DFT results

1. HfTiPt3Ni3 (Fmmm, no. 69): WC (remark: doubtful: it includes the strain energy of another functional's geometry) energy of mixing from Ti2Pt3Ni3 and Hf2Pt3Ni3 in the Pmmm structure 7.828 meV/atom